DFT results

[PET-MAD-S 1.6 (machine-learned potential)] CdPt2Sc (P4/mmm): bulk modulus = 139 GPa
[SevenNet-l3i5 (machine-learned potential)] Zr2HfWN4 (C2/m): bulk modulus = 256 GPa
[MEAM (force field)] CoCr5 (Cmmm): bulk modulus = 188 GPa
[SevenNet-l3i5+D3(BJ) (machine-learned potential)] RhRb5TeO2 (P4/mmm), on the lattice of Rb5RhSeO2: bulk modulus = 27 GPa
[MACE-MPA-0 (machine-learned potential)] RuMoSi (P-6m2), on the lattice of MoRuGe: bulk modulus = 208 GPa
[DFT (r2SCAN)] CeNF (R-3m), on the lattice of ThNF: bulk modulus = 63 GPa
[PET-OMat-S+D3(BJ) (machine-learned potential)] Ga2HgSSe3 (P1): bulk modulus = 38 GPa
[MACE-MPA-0 (machine-learned potential)] Fe4PdCo2 (I4mm): bulk modulus = 180 GPa
[Stillinger-Weber (force field)] Hg3Zn2Se5 (Cm): bulk modulus = 57 GPa
[rev-vdW-DF2] BaSrSbI (R3m): bulk modulus = 24 GPa
[DFT-PBEsol] ReAgO4 (I41cd): bulk modulus = 29 GPa [expt.: ReAgO4 (I41/a): bulk modulus 31 GPa]
[PET-OMAD-S (machine-learned potential)] ordered BeSiP1.5Sb0.5 (C2): bulk modulus = 83 GPa
[PET-MAD-S 1.6 (machine-learned potential)] PbCs2Cl5Br (I4mm): bulk modulus = 12 GPa
[optB88-vdW] chalcopyrite CdGeAs2 (I-42d): bulk modulus = 51 GPa [expt.: bulk modulus 70 GPa]
[PET-OMat-S (machine-learned potential)] Ti4CoSe8 (C2/m): bulk modulus = 52 GPa
[DFT (r2SCAN)] CoNi2In3 (P-3m1): bulk modulus = 126 GPa
[hybrid DFT (HSE06)] BiPbAg4 (F-43m): bulk modulus = 68 GPa
[SevenNet-0 (machine-learned potential)] Cu2Ba4S5O (C2/m): bulk modulus = 41 GPa
[DFT (r2SCAN)] ordered Mg0.5Zn0.5LaGe (Immm): bulk modulus = 59 GPa
[DFT-PBEsol] ScAsTe (P4/nmm): bulk modulus = 80 GPa
[rVV10] MoPtSe4 (C2/m): bulk modulus = 50 GPa
[PET-OMat-S (machine-learned potential)] SnHgAgLiS3Te (Cm): bulk modulus = 32 GPa
[MACE-MPA-0 (machine-learned potential)] ordered Cs0.25Rb0.75GdS2 (R-3m), on the lattice of CsRb3Gd4Se8: bulk modulus = 24 GPa
[SevenNet-l3i5 (machine-learned potential)] Ca2OF2 (P-3m1): bulk modulus = 81 GPa
[DFT-PBEsol] InNaSe2 (I-42d): bulk modulus = 24 GPa
[DFT-PBEsol] VLi3O4 (C2/m), on the lattice of Li3NbO4: bulk modulus = 54 GPa
[DFT-PBEsol] TiZr2Ru4Ge2Si2 (Immm): bulk modulus = 196 GPa
[PET-OMat-S (machine-learned potential)] ZnCo8Nb3 (P3m1): bulk modulus = 194 GPa
[DFT-PBEsol] Ni4Ti3 (I4/mmm), on the lattice of Ti3Pd4: bulk modulus = 55 GPa
[HISS] ordered Mg0.25Zn0.75Te (P-43m): bulk modulus = 48 GPa
[DFT-PBEsol] MoB4 (Immm): bulk modulus = 292 GPa
[PET-OMAD-S (machine-learned potential)] GaAlBP3 (Cm), on the lattice of GaAlBAs3: bulk modulus = 55 GPa